DFT results

An In atom (neighbours O at 2.16, 2.20, 2.21, 2.24, 2.32 and 2.34 Å; nearest metal Ga at 3.06 Å; 2.68 Å from the defect) at an O vacancy holding one H (charge 0; as H on metal; the missing O was bonded to 1 In and 2 Ga; nearest metals In at 1.7 Å, Ga at 1.8 Å, In at 2.7 Å, Ga at 2.8 Å and Ga at 3.3 Å) in amorphous InGaZnO_x (In/Ga/Zn molar ratio 1/2/1) was studied in HSE06 on r2SCAN geometries (remark: not checked against measurements; a learned potential made the glass; it may ionize in a larger cell; this method's Ga and In couplings were 30 to 70% too small in two measured radicals; the isotropic part lacks core polarization; this form is never the stable one in HSE06), where its isotropic ¹¹⁵In hyperfine coupling equals 144 MHz, its principal ¹¹⁵In hyperfine value (smallest in size) equals 143 MHz, its principal ¹¹⁵In hyperfine value (middle in size) equals 143 MHz and its principal ¹¹⁵In hyperfine value (largest in size) equals 145 MHz.